Simulation summary

| crystal | space group | system | theory | remark | result | experiment |
|---|---|---|---|---|---|---|
| WNbS4 | P-6m2 | - | LDA | - | density of electronic states g(E) within roughly 0.2 eV on either side of the Fermi level 0.424 states/eV per atom | - |
| SrMgOsO4 | I4mm | - | PBEsol | - | density of electronic states g(E) within roughly 0.2 eV on either side of the Fermi level 0.368 states/eV per atom | - |
| TiNbGe4 | F222 | 5 GPa | SCAN | - | density of electronic states g(E) within roughly 0.2 eV on either side of the Fermi level 0.300 states/eV per atom | - |
| AlPSe3 | R-3 | - | LDA | - | density of electronic states g(E) within roughly 0.2 eV on either side of the Fermi level 0.574 states/eV per atom | - |
| SrMgNb2O6 | P4/mmm | - | RPBE | - | density of electronic states g(E) within roughly 0.2 eV on either side of the Fermi level 0.313 states/eV per atom | - |
| nickel monosilicide | Pmmn | - | TPSS | - | density of electronic states g(E) within roughly 0.2 eV on either side of the Fermi level 0.272 states/eV per atom; average v_F 5.949 10⁵ m/s | - |
| AlCu | R-3m | uniaxial strain ε = -1.2% along [0001] | PW91 | - | density of electronic states g(E) within roughly 0.2 eV on either side of the Fermi level 0.308 states/eV per atom; average v_F 9.896 10⁵ m/s; total energy per atom referenced to zero strain 1.366 meV per atom; uniaxial stress (tension positive) -2.784 GPa | - |
| AsTe | Fm-3m | uniaxial [111] strain of +2.4%, laterally clamped | WC | doubtful | density of electronic states g(E) within roughly 0.2 eV on either side of the Fermi level 0.597 states/eV per atom; average v_F 14.05 10⁵ m/s | - |
| Hf2CSi | R-3m | 8 GPa | optB88-vdW | - | density of electronic states g(E) within roughly 0.2 eV on either side of the Fermi level 0.318 states/eV per atom | - |
| MoReS3Se | - | two-dimensional (2D) nanosheet, uniaxially strained by -0.75% along a shortest lattice vector | LDA | - | density of electronic states g(E) within roughly 0.2 eV on either side of the Fermi level 0.437 states/eV per atom | - |
| MnNi2Zn | Pmmm | - | optB88-vdW | doubtful: it relaxed to a cell whose proportions differ from the given one's by over 8% | density of electronic states g(E) within roughly 0.2 eV on either side of the Fermi level 0.512 states/eV per atom; average v_F 4.028 10⁵ m/s; spin polarization P close to the Fermi level -16.92 %; highest spin moment of any atom 3.320 μ_B | - |
| SrCu2As2 | I4/mmm | on the lattice of SrPd2As2 | LDA | - | density of electronic states g(E) within roughly 0.2 eV on either side of the Fermi level 0.304 states/eV per atom | - |
| V2HfSi | Fm-3m | uniaxial strain ε = +3% along [001] | PBE | doubtful | density of electronic states g(E) within roughly 0.2 eV on either side of the Fermi level 0.977 states/eV per atom; average v_F 1.905 10⁵ m/s | - |
| ZrTi2VSi4 | Pmm2 | - | BLYP | doubtful: the k-mesh, or the interpolation on it, may be too coarse | density of electronic states g(E) within roughly 0.2 eV on either side of the Fermi level 0.570 states/eV per atom | - |
| HgSn4S5 | I4/mmm | in the PbSn4S5 lattice | PBE | - | density of electronic states g(E) within roughly 0.2 eV on either side of the Fermi level 0.237 states/eV per atom | - |
| TiVO4 | I-4m2 | +2% equibiaxial strain in (110) | PBE | - | density of electronic states g(E) within roughly 0.2 eV on either side of the Fermi level 0.518 states/eV per atom; spin polarization P close to the Fermi level 97.02 %; highest spin moment of any atom 1.098 μ_B | - |
| hcp Ru | P63/mmc | at 4 GPa | PBEsol | - | density of electronic states g(E) within roughly 0.2 eV on either side of the Fermi level 0.752 states/eV per atom; average v_F 7.105 10⁵ m/s; T_m 2826 K | Ru (cph, P63/mmc) at ambient pressure: melting point = 2310 °C |
| NbWO4 | P-6m2 | - | PBE+rVV10L | - | density of electronic states g(E) within roughly 0.2 eV on either side of the Fermi level 0.433 states/eV per atom | - |
| LiIn | Pm-3m | - | PBE+D3(BJ) | - | density of electronic states g(E) within roughly 0.2 eV on either side of the Fermi level 0.289 states/eV per atom; average v_F 12.43 10⁵ m/s | - |
| rock-salt niobium carbide | - | - | PBEsol | - | density of electronic states g(E) within roughly 0.2 eV on either side of the Fermi level 0.358 states/eV per atom; average v_F 8.246 10⁵ m/s; G_H 215.3 GPa; Hill-averaged Young's modulus 528.3 GPa; elastic constant C11 715.5 GPa; elastic constant C12 125.2 GPa | shear modulus = 167 GPa (average shear modulus), Young's modulus = 580 GPa, C11 = 620 GPa (rock salt, single crystal), C12 = 200 GPa (rock salt, single crystal) |
| RuPtMn2 | F-43m | in the FePtMn2 lattice | WC | doubtful | density of electronic states g(E) within roughly 0.2 eV on either side of the Fermi level 1.346 states/eV per atom; average v_F 2.575 10⁵ m/s; spin polarization P close to the Fermi level 8.52 %; highest spin moment of any atom 2.603 μ_B | - |
| SnSi2CGe2 | Imm2 | strained +3% in shear between [001] and [100] | PBEsol | - | density of electronic states g(E) within roughly 0.2 eV on either side of the Fermi level 0.231 states/eV per atom; total energy per atom referenced to zero strain 2.278 meV per atom; shear stress τ 1.363 GPa | - |
| SnGe | Imm2 | +1.2% biaxial strain in the (100) plane | PBEsol | - | density of electronic states g(E) within roughly 0.2 eV on either side of the Fermi level 0.116 states/eV per atom; total energy per atom referenced to zero strain 2.167 meV per atom; average in-plane stress (tensile positive) 1.019 GPa | - |
| CdCuO2 | P-4m2 | - | PBEsol | - | density of electronic states g(E) within roughly 0.2 eV on either side of the Fermi level 0.246 states/eV per atom; average v_F 4.798 10⁵ m/s; G_H 30.91 GPa; Hill-averaged Young's modulus 85.94 GPa; elastic constant C11 261.0 GPa; elastic constant C12 213.1 GPa | - |
| alpha-gallium | - | +3.6% (100) biaxial strain, out-of-plane dimension fixed | PBEsol | - | density of electronic states g(E) within roughly 0.2 eV on either side of the Fermi level 0.225 states/eV per atom; total energy per atom referenced to zero strain 20.33 meV per atom; average in-plane stress (tensile positive) 4.096 GPa | - |
| calcium digermanide | P6/mmm | in the EuGe2 lattice | r2SCAN | - | density of electronic states g(E) within roughly 0.2 eV on either side of the Fermi level 0.394 states/eV per atom; average v_F 8.116 10⁵ m/s | - |
| Ge3PbC4 | P3m1 | - | rev-vdW-DF2 | - | density of electronic states g(E) within roughly 0.2 eV on either side of the Fermi level 0.506 states/eV per atom | - |
| BaCaMn2Bi4 | P4mm | - | WC | not the ground state; doubtful | density of electronic states g(E) within roughly 0.2 eV on either side of the Fermi level 0.652 states/eV per atom | - |
| AuO4I | I-42m | - | r2SCAN+D3(BJ) | - | density of electronic states g(E) within roughly 0.2 eV on either side of the Fermi level 0.156 states/eV per atom | - |
| Hg2SSe | R-3m | - | r2SCAN | - | density of electronic states g(E) within roughly 0.2 eV on either side of the Fermi level 0.436 states/eV per atom; average v_F 4.968 10⁵ m/s | - |
| WMoN2 | P3m1 | -2% equibiaxial strain in (0001) | RPBE | - | density of electronic states g(E) within roughly 0.2 eV on either side of the Fermi level 0.350 states/eV per atom | - |
| Ag2CuSn | Pmm2 | -2% biaxial strain in the (001) plane | LDA | doubtful: the k-mesh, or the interpolation on it, may be too coarse | density of electronic states g(E) within roughly 0.2 eV on either side of the Fermi level 0.304 states/eV per atom | - |